Simulation summary

## La4Ir6O19 (space group #197)
PBEsol results
shear modulus of elasticity: 47 GPa
E-modulus: 124 GPa

## TiTaSe (space group #129), no spin
r2SCAN+rVV10 results
cell volume per atom: 18.6 A^3/atom

## Th3N4 (space group #166)
r2SCAN results
shear modulus of elasticity: 52 GPa
E-modulus: 140 GPa

## CeCu4Al8 (space group I4/mmm)
r2SCAN+rVV10 results
ΔHf: -0.33 eV per atom

## Cu4Si (space group #87)
r2SCAN results
ΔHf: -0.05 eV per atom

## alpha-CuInSe2, no spin
r2SCAN+rVV10 results
ΔHf: -0.54 eV per atom
measured: CuInSe2 (I-42d): formation enthalpy = -200 kJ/mol, or -0.52 eV/atom

## In2GeSe (space group #141)
r2SCAN+rVV10 results
ΔHf: -0.21 eV per atom

## Mg2HfO4 (space group #12)
HSE06 results
calculated band-gap energy: 5.49 eV

## TaRhP (space group Pnma)
r2SCAN+rVV10 results
elongation of the equilibrium crystal habit: 1.08
Wulff shape flatness: 1.01
surface area fraction of the dominant form on the equilibrium crystal shape: 39 %
Wulff-averaged surface energy: 2.099 J/m²
formation energy of a 5 nm nanoparticle: -0.644 eV per atom
sphericity of the equilibrium crystal shape: 0.94

## Zr2InN (space group #194), neutral nitrogen-site vacancy
PBEsol results
change in net magnetic moment per vacancy: 0.00 μB

## pyrophanite (MnTiO3) (space group R-3), (0001) surface
the study of adsorption in HSE06+D4 (starting from r2SCAN's structures) results
energy change on hydrogen adsorption using the HSE06 hybrid functional with Grimme's D4 dispersion: 0.84 eV
CH3 adsorption energy (HSE06+D4): 1.24 eV
HSE06-D4 adsorption energy of H relative to that of CH3: -0.39 eV

## ScNi4Zn (space group #216), (100)-oriented surface, no spin
r2SCAN results
E_vac − EF: 4.61 eV

## Pb7ZnTi8O24 (space group #221)
HSE06 results
ΔHf: -2.29 eV per atom

## Hf2S (space group #194)
r2SCAN+rVV10 results
crystallographic density Dx: 11.22 g/cc
energy relative to competing phases: -39 meV/atom
E_coh: 6.68 eV per atom
electronic density of states at the Fermi level N(EF): 0.37 per eV per atom
measured: density = 11 g/cm³ (x-ray)

## MgTi4N5 (space group #12)
r2SCAN+rVV10 results
crystallographic density Dx: 5.01 g/cc
energy relative to competing phases: 4 meV/atom
E_coh: 6.42 eV per atom
electronic density of states at the Fermi level N(EF): 0.36 per eV per atom

## ZrTe2S (space group P21/m), (10-1) surface
rev-vdW-DF2 results
remark: perhaps lowered by a distortion
γ_surf: 0.25 J/m²

## orthorhombic PdSi
PBEsol results
magnetization M: 0.00 μ_B/atom

## Mg16Co15SnGe16 (space group #121)
PBEsol results
cell volume per atom: 15.4 A^3/atom

## GdBiTe3 (space group R3m)
r2SCAN results
cell volume per atom: 36.2 A^3/atom

## La5CuBi3 (space group #193), (0001)-oriented surface
PBEsol results
γ_surf: 0.87 J/m²

## Fe5Ge (space group #164), (0001)-oriented surface
r2SCAN results
O adsorption energy (r2SCAN): -0.714 eV

## SrSiTeO6 (space group #149)
HSE06 results
calculated Eg (direct): 5.76 eV
calculated band-gap energy (incl. SOC): 5.57 eV
crystallographic density Dx: 4.89 g/cc
energy relative to competing phases: 14 meV/atom

## SrPbSe2 (space group #123)
r2SCAN+rVV10 results
calculated band-gap energy: 1.10 eV

## Zr4PtGa (space group P4/mcc), (210) surface
r2SCAN results
γ_surf: 1.95 J/m²